Simulation summary

formula, system, method, d(As–Ge) at the TS (bond formed) [Å], d(H–H) at the TS (bond formed) [Å], TS bond length of the As–H bond that is cleaved [Å], TS bond length of the Ge–H bond that is cleaved [Å], lower bound on the magnitude of the imaginary frequency at the transition state [cm⁻¹]
H/Ge(001)-(2×1), "reaction AsH3(g) + H* → AsH2* + H2(g) (exchange with a surface group; the two bonds swap partners) at a surface Ge atom, in-plane supercell area 2.56 nm²", r2SCAN+rVV10, 3.04, 0.89, 1.90, 1.94, 695